Calculated properties

r2SCAN+rVV10, for the best-conducting or the mean polarisation predicts that ZnAs (F-43m) has a lowest plasmon energy (best-conducting or mean polarization) of 3.09 eV.
r²SCAN predicts that rhombohedral Li4O (R-3m) has a volume per atom of 12 Å3/atom.